Calculated properties

Compound & Symmetry & Theory & Magnetic moment [μB per atom] \\
\hline
Al3Ba4Si3H4 & R3m, #160 & r2SCAN+rVV10 & 0.00 \\
Th3PbSi4O16 & Cm, #8 & r2SCAN+rVV10 & 0.00 \\
RuBa2H6 & Fm-3m, #225 & DFT (r2SCAN) & 0.00 \\
Lu2LiCsO4 & P63mc, #186 & DFT (r2SCAN) & 0.00 \\